{"compound": "Zr6RuCd2", "space_group": "P-62m, No. 189", "method": "HSE", "formation energy [eV/atom]": -0.18}
{"compound": "TaCo5", "space_group": "C2/m, No. 12", "method": "PET-OMat-S (machine-learned potential)", "formation energy [eV/atom]": -0.07}
{"compound": "SrP", "space_group": "P63/mmc, No. 194", "system": "wurtzite-type initial configuration", "method": "GGA-PBEsol", "formation energy [eV/atom]": -0.44}
{"compound": "In2AlPAs2", "space_group": "P3m1, No. 156", "method": "optB88-vdW", "remark": "doubtful: it includes the strain energy of another functional's geometry", "formation energy [eV/atom]": -0.33}
{"compound": "Pd2AgCu2In", "space_group": "P-6m2, No. 187", "method": "RPA@r2SCAN", "formation energy [eV/atom]": -0.19}
{"compound": "Cu3In2Sn", "space_group": "Amm2, No. 38", "method": "RPA@r2SCAN", "formation energy [eV/atom]": 0.11}
{"compound": "FeNi4", "space_group": "I4/m, No. 87", "method": "HSE", "remark": "doubtful: it includes the strain energy of another functional's geometry", "formation energy [eV/atom]": -0.13}
{"compound": "CaZnIn", "space_group": "C2/m, No. 12", "method": "GGA-PBEsol", "formation energy [eV/atom]": -0.40}